Ga2BP3 (Cm), (010) surface, t_film = 16.3 Å by HISS → theoretical band gap 1.16 eV
Ba2PtZn2 (C2/m), palladium-for-platinum substitution, substituted fraction x = 1/6 by N12 (remark: doubtful: it includes the strain energy of another functional's geometry) → substitution energy 0.38 eV
MgTi2Nb (P4/mmm), (110) surface, t_film = 9.3 Å by DFT-r2SCAN → mean distance to the nearest neighbour 2.752 Å, distance between the film's outermost nuclei 7.078 Å, shortest distance between two atoms 2.657 Å
TiNi3Zn2 (P-3m1), Co substituting for Ni (next to 1 Ti and 7 Zn), 16.7% Co by WC → density of states within about 0.4 eV of the Fermi level 0.725 states/eV per atom
ordered SnAs0.8P0.2 (I4/mmm), (001) surface, t_film = 14.2 Å by DFT-HSE06 (remark: doubtful) → density of states within about 0.2 eV of the Fermi level 0.321 states/eV per atom
TaIr (Pmma), niobium-for-tantalum substitution (site 2 of 2), 8.33% Nb doping by mBEEF → density of states within about 0.4 eV of the Fermi level 0.748 states/eV per atom
HfCoNiGa (F-43m) by DFT-HSE06 → density of states within about 0.2 eV of the Fermi level 0.114 states/eV per atom, spin polarisation near the Fermi level 100 %, largest spin moment on one atom 1.691 μB
Ge2Sb4S3Te5 (Cm), neutral sulfur-on-antimony antisite (next to 3 S and 3 Te), 42-atom cell, μ_i = μ_i(pure element) by rVV10 → formation energy 1.19 eV
ScW2Al4 (I4/mmm), indium-for-aluminum substitution, substituted fraction x = 1/16 by DFT-r2SCAN → substitution energy 1.09 eV
MgSc2Au4In (R-3m) by DFT-r2SCAN → density of states within about 0.2 eV of the Fermi level 0.444 states/eV per atom
Ti3CuZn2 (P4/mmm), (110) surface, t_film = 7.8 Å by DFT-HSE06 → theoretical band gap 0.00 eV
NiAl6 (R-3), (0001) surface, 11.2 Å film by DFT-r2SCAN → work function 4.01 eV